First-principles data

Crystal & Symmetry & System & Functional & Remark & Result \\
\hline
alpha-quartz SiO$_{2}$ & - & sodium-magnesium pair ($\mathrm{Na_{i}}$–$\mathrm{Mg_{Si}}$), charge -1, atom: Mg with 4 O at 1.84 to 1.94 Å and 1 Na at 2.63 Å, part of the defect & r²SCAN ΔSCF & such values missed their lab check, which had only other elements; the frozen core may make Mg's shifts 10 to 20% too large & Mg 2p core-level binding energy shift relative to substitutional Mg on the Si site in charge state -2 1.31 eV; Mg 2p initial-state CLS vs. Mg_Si (q = -2) 1.31 eV; final-state screening term in ΔE$_{B}$(Mg 2p) relative to Mg_Si(q = -2) 0.00 eV \\
indium phosphide (InP) & - & phosphorus-magnesium pair ($\mathrm{P_{In}}$–$\mathrm{Mg_{In}}$), charge -1, atom: Mg with 4 P at 2.49 to 2.59 Å, part of the defect & PBEsol ΔSCF on r²SCAN geometries & such values missed their lab check, which had only other elements; one k-point can split like atoms by about 0.3 eV; the frozen core may make Mg's shifts 10 to 20% too large & Mg 2p core-level binding energy shift relative to substitutional Mg on the In site in charge state -1 0.25 eV \\
monoclinic ZrO2 & P21/c & C on O's site next to Mg on Zr's site, charge -2, on the O site with 3 Zr at 2.05 to 2.16 Å, atom: Mg with 6 O at 2.03 to 2.32 Å, part of the defect & HSE06 ΔSCF on r²SCAN geometries & such values missed their lab check, which had only other elements; the frozen core may make Mg's shifts 10 to 20% too large & Mg 2p core-level binding energy shift relative to substitutional Mg on the Zr site in charge state -2 0.13 eV \\
cuprite (Cu$_{2}$O) & - & sodium-magnesium pair ($\mathrm{Na_{Cu}}$–$\mathrm{Mg_{Cu}}$), charge +1, atom: Mg with 4 O at 1.96 to 2.07 Å, part of the defect & PBEsol ΔSCF on r²SCAN geometries & such values missed their lab check, which had only other elements; the frozen core may make Mg's shifts 10 to 20% too large & Mg 2p core-level binding energy shift relative to substitutional Mg on the Cu site in charge state +1 -0.11 eV \\
monoclinic HfO2 & P21/c & Mg on Hf's site next to W on Hf's site, charge 0, atom: Mg with 7 O at 2.04 to 2.38 Å, part of the defect & PBEsol ΔSCF on r²SCAN geometries & such values missed their lab check, which had only other elements; the frozen core may make Mg's shifts 10 to 20% too large & Mg 2p core-level binding energy shift relative to substitutional Mg on the Hf site in charge state -2 0.60 eV \\
sapphire (Al$_{2}$O$_{3}$) & - & silicon-magnesium pair ($\mathrm{Si_{Al}}$–$\mathrm{Mg_{Al}}$), charge 0, atom: Mg with 6 O at 1.93 to 2.11 Å, part of the defect & PBEsol ΔSCF on r²SCAN geometries & such values missed their lab check, which had only other elements; the frozen core may make Mg's shifts 10 to 20% too large & Mg 2p core-level binding energy shift relative to substitutional Mg on the Al site in charge state -1 0.54 eV \\
rhombohedral LaAlO$_{3}$ & #167 & vacancy-magnesium pair ($\mathrm{V_{O}}$–$\mathrm{Mg_{Al}}$), charge -1, atom: Mg with 5 O at 1.98 to 2.01 Å, part of the defect & PBEsol ΔSCF on r²SCAN geometries & such values missed their lab check, which had only other elements; the frozen core may make Mg's shifts 10 to 20% too large & Mg 2p core-level binding energy shift relative to substitutional Mg on the Al site in charge state -1 -0.06 eV \\